Formula, Space group, Functional, Result
MgLa2N2I2, I4/mmm, r2SCAN+rVV10, principal component of the electric field gradient at the lanthanum site 8.33 ×10²¹ V/m²; ηQ(La) 0.00; absolute value of the nuclear quadrupole coupling constant of lanthanum 41.5 MHz; La NQR frequency ν_NQR (highest line) 8.89 MHz; principal component of the electric field gradient at the magnesium site 5.86 ×10²¹ V/m²; ηQ(Mg) 0.00
Ni4SmSi, Cmmm, DFT (r2SCAN), principal component of the electric field gradient at the silicon site 2.44 ×10²¹ V/m²; ηQ(Si) 0.08
HgRbSbSe3, P21/c, r2SCAN+rVV10, principal component of the electric field gradient at the rubidium site -2.04 ×10²¹ V/m²; ηQ(Rb) 0.57; absolute value of the nuclear quadrupole coupling constant of rubidium 6.59 MHz; Rb NQR frequency ν_NQR (highest line) 3.47 MHz; principal component of the electric field gradient at the antimony site -19.0 ×10²¹ V/m²; ηQ(Sb) 0.18
MnY6As2, P-62m, r2SCAN+rVV10, principal component of the electric field gradient at the manganese site 0.61 ×10²¹ V/m²; ηQ(Mn) 0.00; absolute value of the nuclear quadrupole coupling constant of manganese 4.86 MHz; Mn NQR frequency ν_NQR (highest line) 1.46 MHz; principal component of the electric field gradient at the arsenic site 1.77 ×10²¹ V/m²; ηQ(As) 0.00